{"formula": "amorphous SiO_x network with stoichiometry x = 1.75 (represented by Si40O70)", "case": "reaction Si-O + HBr → Si-Br + H-O of one molecule with one Si-O bond, at one 1.64 Å bond picked for a low product, with the attacked Si bonded to 4 O, and the leaving O to 2 Si at an angle of 128° to the bond", "xc": "transition-state theory on r²SCAN+rVV10", "remark": "not checked against measurements; the glass is a bond-switching model; other bonds change too; a higher saddle may lie on the way; no tunnelling or back reaction", "log10 of the prefactor in s⁻¹ (including the zero-point term, 25 °C)": 12.2, "log10 of the rate constant in s⁻¹ (once the molecule is beside the bond, 400 °C)": -7.6, "log10 of the rate per bond in s⁻¹ (in equilibrium with the gas at 1 bar, 400 °C)": -14.1, "log10 of the prefactor in s⁻¹ (including the zero-point term, 400 °C)": 12.2, "log10 of the rate constant in s⁻¹ (once the molecule is beside the bond, 900 °C)": 0.9, "log10 of the rate per bond in s⁻¹ (in equilibrium with the gas at 1 bar, 900 °C)": -5.8}
{"formula": "amorphous-phase As2Se3", "case": "reaction Se-Se + H2O → Se-OH + H-Se of one molecule with one Se-Se bond, at one 2.36 Å bond picked for a low transition state, with the attacked Se bonded to 1 Se and 1 As, and the leaving Se to 1 Se and 1 As at an angle of 99° to the bond", "xc": "transition-state theory on r²SCAN+rVV10", "remark": "not checked against measurements; a learned potential made the glass; a higher saddle may lie on the way; no tunnelling or back reaction", "log10 of the prefactor in s⁻¹ (including the zero-point term, 25 °C)": 13.6, "log10 of the rate constant in s⁻¹ (once the molecule is beside the bond, 400 °C)": 1.7, "log10 of the rate per bond in s⁻¹ (in equilibrium with the gas at 1 bar, 400 °C)": -3.5, "log10 of the prefactor in s⁻¹ (including the zero-point term, 400 °C)": 12.3, "log10 of the rate constant in s⁻¹ (once the molecule is beside the bond, 900 °C)": 5.8, "log10 of the rate per bond in s⁻¹ (in equilibrium with the gas at 1 bar, 900 °C)": 0.3}
{"formula": "amorphous hydrogenated silicon carbide (a-SiC:H) containing 42 at.% hydrogen (Si40C44H60 model)", "case": "reaction Si-CH3 + HBr → Si-Br + CH4 of one molecule with one Si-CH3 bond, at one 1.89 Å bond picked for a low product, with the attacked Si bonded to 4 C, and the leaving C to 3 H and 1 Si at angles of 104°, 109° and 122° to the bond", "xc": "transition-state theory on r²SCAN+rVV10", "remark": "not checked against measurements; the glass is a bond-switching model; the highest of 2 saddles; a higher saddle may lie on the way; no tunnelling or back reaction", "log10 of the prefactor in s⁻¹ (including the zero-point term, 900 °C)": 12.2}
{"formula": "non-crystalline silicon oxycarbide containing 9 atom % C but no H (simulation cell Si42C10O64)", "case": "reaction Si-O + HBr → Si-Br + H-O of one molecule with one Si-O bond, at one 1.63 Å bond picked as typical, with the attacked Si bonded to 4 O, and the leaving O to 2 Si at an angle of 134° to the bond", "xc": "transition-state theory on r²SCAN+rVV10", "remark": "not checked against measurements; the glass is a bond-switching model; the attacked bond doesn't fully break; no tunnelling or back reaction", "log10 of the prefactor in s⁻¹ (including the zero-point term, 25 °C)": 10.9, "log10 of the rate constant in s⁻¹ (once the molecule is beside the bond, 400 °C)": -5.9, "log10 of the rate per bond in s⁻¹ (in equilibrium with the gas at 1 bar, 400 °C)": -10.0, "log10 of the prefactor in s⁻¹ (including the zero-point term, 400 °C)": 11.3, "log10 of the rate constant in s⁻¹ (once the molecule is beside the bond, 900 °C)": 1.6, "log10 of the rate per bond in s⁻¹ (in equilibrium with the gas at 1 bar, 900 °C)": -3.5}